Calculations on the loss of one H atom from adsorbed H₂O₂ to the Rh(111) surface, leaving OOH* and H*, at an oxygen precoverage of 11.9 atoms per nm² (surface cell area 1.01 nm²) with r²SCAN+rVV10//rev-vdW-DF2 (remark: the same calculation in rev-vdW-DF2 missed its lab check on clean surfaces' barriers; the slab's lower magnetic state isn't used; the clean surface's value is doubtful) yield a transition-state destabilization relative to the clean surface, both energies referenced to the gas (positive = less stable) of 0.66 eV.

With RPBE//rev-vdW-DF2, we obtain for the reaction Mo((CH3)3CN)2(N(CH3)2)2* → Mo((CH3)3CN)(N(CH3)2)2* + (CH3)3CN* on Mo(321) precovered with 1.8 (CH3)3CN per nm² (surface cell area 1.67 nm²) (remark: the clean surface's value is doubtful) a transition-state destabilization relative to the clean surface, both energies referenced to the gas (positive = less stable) of 1.92 eV.

With r²SCAN+rVV10//rev-vdW-DF2, we obtain for the reaction Ru(C2H5)Cp(CO)2* + O* → Ru(CH3CH)Cp(CO)2* + OH* on Ru(10-15) precovered with 5.9 O per nm² (surface cell area 1.69 nm²) (remark: the same calculation in rev-vdW-DF2 missed its lab check on clean surfaces' barriers; the layer rearranges into a higher form than its reference, and a lower one may exist; the search may have missed a lower arrangement of the layer; the clean surface's cell may differ in width; it binds differently on the clean surface) a transition-state destabilization relative to the clean surface, both energies referenced to the gas (positive = less stable) of 0.35 eV.

Calculations on the dissociation of Ir(acac)3* into Ir(acac)2* and acac* on Ir(211) with 2.2 preadsorbed B atoms per nm² (1.82 nm² cell, acac: acetylacetonate) with rev-vdW-DF2 (remark: this method missed its lab check on clean surfaces' barriers; DFT didn't follow the whole path; the clean surface's value is doubtful) yield a transition-state destabilization relative to the clean surface, both energies referenced to the gas (positive = less stable) of -0.31 eV.